First-principles data

## amorphous In-Ga-Zn oxide (In:Ga:Zn = 1:1:4), O atom (bonded to 1 Ga and 3 Zn; 2.62 Å from the defect) at an O vacancy (charge 0; the missing O was bonded to 1 Ga and 3 Zn; nearest metals Zn at 1.5 Å, Ga at 1.6 Å, Zn at 2.2 Å, Zn at 2.6 Å and Zn at 2.8 Å)
r2SCAN results
remark: such values missed their lab check; a learned potential made the glass; includes a lasting rearrangement of the glass
C_Q(¹⁷O): -3.71 MHz
EFG asymmetry parameter η: 0.66

## amorphous InGaZnO4 cooled from the melt at 270 K/ps, O atom (bonded to 2 Ga and 1 Zn; 3.31 Å from the defect) at interstitial H (charge -1; as H on metal; nearest metals Zn at 1.6 Å, Zn at 1.8 Å, In at 2.7 Å, Zn at 3.2 Å and Zn at 3.6 Å)
LAK on r2SCAN geometries results
remark: such values missed their lab check; a learned potential made the glass; the structure isn't a minimum in HSE06; usually not the lowest form at this charge
C_Q(¹⁷O): 4.55 MHz